Within DFT (r2SCAN), a neutral Sc self-interstitial in tetragonal MgSc₁₄Hf (P4/mmm, #123) (32 atoms/cell) is found to have a maximum host-atom displacement Δr_max of 0.982 Å.

Within DFT (PBEsol), a thin (100)-oriented layer of ScNi₂B₂C (scandium nickel borocarbide) (film thickness ~8 Å, plane indexed on the ordered lattice, Pd replacing the outermost Ni atoms) is found to have a density of electronic states g(E) within roughly 0.2 eV on either side of the Fermi level of 0.541 states/eV per atom.